DFT results

formula  case  theory  remark  E(top layer) − E(layer 9) [eV]  E$_{seg}$(9→2), negative = favourable [eV]  segregation energy from the ninth to the third atomic layer (between the dimer rows), negative if favourable [eV]  ΔE(9→4) between dimer rows, negative when favorable [eV]  sixth-layer segregation energy, referenced to the ninth layer, negative if favourable [eV]
clean Si(001) 2×1 surface, four-dimer cell  neutral Bi atom on Si's site, surface cell area 1.18 nm²  RPBE//r2SCAN+rVV10  r2SCAN+rVV10 missed its lab check  -2.25  -0.81  -0.62  -0.52  -0.23